First-principles data

formula; symmetry; method; result
Bi3 Ga5 O12; Ia-3d; HSE06; "theoretical min. direct gap 4.55 eV; theoretical E_gap with SO coupling 3.77 eV; calculated density 7.89 g/cm^3"
Mg1 Si1 Sr1; Pnma; HSE06; "theoretical min. direct gap 0.40 eV; theoretical E_gap with SO coupling 0.35 eV"